Calculated properties

When the (112̄) surface of GaCu₃Ni (No. 8) (spin-restricted) is calculated with r²SCAN, the γ_surf is 1.43 J/m^2.
When the (001) surface of ZnInSnN3 (Cc) is calculated with r2SCAN+rVV10 (remark: may be polar), the γ_surf is 2.00 J/m^2.
We ran rev-vdW-DF2 on the (112̄2) surface of AlTe₂ (No. 164) (remark: perhaps lowered by a distortion) and found that its γ_surf is 0.28 J/m^2.
When the (10-13) surface of ErCuZn2O4 (P-3m1) is calculated with r²SCAN, the γ_surf is 1.19 J/m^2.
We ran r2SCAN+rVV10 on the (112̄0) surface of Sc₂CoCaSbI₄ (No. 160) (spin-restricted) and found that its γ_surf is 0.66 J/m^2.
When the (001) surface of Ta₂Hf₅N₁₀ (No. 12) is calculated with r²SCAN, the γ_surf is 1.31 J/m^2.
We ran r²SCAN on the (100) surface of Co₂GeSi (No. 4) (spin-restricted) and found that its γ_surf is 1.59 J/m^2.
When the (001) surface of HgNi₂Ti (No. 51) (spin-restricted) is calculated with r²SCAN, the γ_surf is 0.86 J/m^2.
We ran r²SCAN on the (101) surface of Ge-III and found that its γ_surf is 0.78 J/m^2. As measured, Ge (Fd-3m) has a surface energy of 1.06 J/m² ({111} implied).
We ran r²SCAN on the (010) surface of TaTi₃N₂ (No. 63) and found that its γ_surf is 2.68 J/m^2.
When the (404̄1) surface of Y₃As₅O₁₂ (No. 146) is calculated with r²SCAN (remark: perhaps lowered by a distortion), the γ_surf is 0.76 J/m^2.
We ran r²SCAN on the (102) surface of Sn₅Pt₃Ge (No. 119) and found that its γ_surf is 0.61 J/m^2.
We ran r²SCAN on the (011̄2) surface of Co₃Fe₂Mn (No. 164) and found that its γ_surf is 2.71 J/m^2.
We ran r²SCAN on the (110) surface of BiRb₃O₃ (No. 198) and found that its γ_surf is 0.30 J/m^2.
When the (001) surface of Ba₂OTe (No. 129) is calculated with r2SCAN+rVV10, the γ_surf is 0.30 J/m^2.
We ran r²SCAN on the (101̄0) surface of ZnMgLi₆P (No. 156) and found that its γ_surf is 0.59 J/m^2.
We ran r²SCAN on the (11-22) surface of Li2PtSi3 (P63/mmc) and found that its γ_surf is 1.12 J/m^2.
We ran r²SCAN on the (202̄3) surface of VN (No. 194) and found that its γ_surf is 2.58 J/m^2.
When the (201̄) surface of Zn₁₆Ca₇SiSb₁₆ (No. 12) is calculated with r²SCAN, the γ_surf is 0.45 J/m^2.
We ran r²SCAN on the (101̄7) surface of LiSbTe₂ (No. 166) and found that its γ_surf is 0.24 J/m^2.
We ran r2SCAN+U on the (001) surface of AlFeLi₂O₄ (No. 7) and found that its γ_surf is 1.54 J/m^2.
We ran r²SCAN on the (0001) surface of Cu₃CsO₂ (No. 164) (differently terminated) (remark: may be polar) and found that its γ_surf is 0.65 J/m^2.
We ran r²SCAN on the (102) surface of Cu₂SrGe₂ (No. 139) and found that its γ_surf is 0.94 J/m^2.
When the (311) surface of MgCs₂Ge (No. 63) is calculated with r²SCAN (remark: perhaps lowered by a distortion), the γ_surf is 0.33 J/m^2.